Calculated properties

crystal	case	method	remark	Fermi-contact term A_iso for O-17, atom of highest spin density, q = +1 [MHz]
a Si vacancy with added 4 H near the interface of amorphous SiO2 on amorphous InGaZnO4	1.8 Å into the amorphous SiO2 from interface 1	HSE06	one site in one model; this method missed its lab check	-21.0